Calculated properties

When antipolar orthorhombic (Pbca) Hf0.5Zr0.5O2 with Ti on 12.5% of the cation sites (clamped to the polar phase's (111) plane at -2% biaxial strain, in its own lowest orientation, one quasi-random Hf14Zr14Ti4O64 cell) is calculated with HSE06 on r²SCAN+rVV10 geometries (remark: not checked against measurements), the highest filled level relative to the polar Pca21 film's (aligned at the anions) is -0.13 eV and the lowest empty level relative to the polar Pca21 film's (aligned at the anions) is -0.14 eV.
When monoclinic (P21/c) ZrO2 with La on 6.25% of the cation sites and compensating vacancies on 1.56% of the O sites (clamped to the polar phase's (111) plane at -3% biaxial strain, in its own lowest orientation, one quasi-random Zr30La2O63 cell) is calculated with HSE06 on r²SCAN+rVV10 geometries (remark: not checked against measurements), the highest filled level relative to the polar Pca21 film's (aligned at the anions) is -0.06 eV and the lowest empty level relative to the polar Pca21 film's (aligned at the anions) is -0.26 eV.
When polar orthorhombic (Pca21) Hf0.5Zr0.5O2 with Ba on 3.12% of the cation sites and compensating vacancies on 1.56% of the O sites (clamped to the polar phase's (001) plane at -3% biaxial strain, in its own lowest orientation, one quasi-random Zr16Hf15BaO63 cell) is calculated with HSE06 on r²SCAN+rVV10 geometries (remark: not checked against measurements), the highest filled level relative to the polar Pca21 film's (aligned at the anions) is -0.12 eV and the lowest empty level relative to the polar Pca21 film's (aligned at the anions) is -0.12 eV.
We ran HSE06 on r²SCAN+rVV10 geometries on Ce-substituted Hf$_{0.5}$Zr$_{0.5}$O$_2$ with the tetragonal P42/nmc structure and an Ce cation fraction of 12.5% (clamped to the polar phase's (001) plane at -2% biaxial strain, in its own lowest orientation, one quasi-random Hf14Zr14Ce4O64 cell) (remark: not checked against measurements) and found that its highest filled level relative to the polar Pca21 film's (aligned at the anions) is -0.17 eV and its lowest empty level relative to the polar Pca21 film's (aligned at the anions) is -0.12 eV.